Calculations on the recoil ejection of SiH from the surface of H-capped Si0.5Ge0.5(100)-(2×1) surface (one H per dimer atom) to which 3.3 O per nm² have been added (outward normal recoil direction for the entire SiH unit, held by 1 Si-Ge and 2 Si-O bonds to the surface, Si 1.36 Å below the uppermost atom, 1.22 nm² slab at 0 K) with DFT (r2SCAN) yield a Si–Ge bond length to the surface before the recoil of 2.44 angstrom, a mean length of its Si-O bonds to the surface before the kick of 1.63 angstrom, an initial Si-H bond length within the group of 1.48 angstrom, a Q_Bader(group) before recoil of 1.76 e and an average net atomic charge (Bader) per O atom bonded to it before the recoil is applied of -1.63 e.